Relaxed structures from a DFT study of the gas-phase protolysis Al(CH3CH(CH3)O)(CH3)2 + CH3OH → Al(CH3O)(CH3)2 + CH3CH(CH3)OH

They can include metastable forms and fragments. Learned potentials proposed many of the starting structures.

The products' complex (1 Al, 6 C, 17 H and 2 O atoms, singlet), relaxed in ωB97X-D3(BJ):
26
pbc="F F F"
Al 0.97 -0.62 0.29
C 2.476 0.625 0.451
H 2.366 1.31 1.31
H 3.436 0.095 0.581
H 2.586 1.252 -0.453
C 0.816 -1.764 -1.301
H -0.12 -2.35 -1.318
H 1.641 -2.5 -1.31
H 0.884 -1.216 -2.257
C -0.795 1.58 -1.849
H 0.189 1.164 -2.11
H -1.37 1.711 -2.778
H -0.646 2.566 -1.381
C -1.539 0.653 -0.906
H -1.667 -0.335 -1.377
C -2.884 1.197 -0.454
H -2.761 2.173 0.04
H -3.548 1.325 -1.322
H -3.38 0.505 0.247
O -0.682 0.474 0.256
C 1.056 -1.58 2.959
H 0.387 -1.491 3.835
H 1.903 -0.883 3.118
H 1.467 -2.608 2.965
O 0.356 -1.311 1.776
H -1.142 0.028 0.989
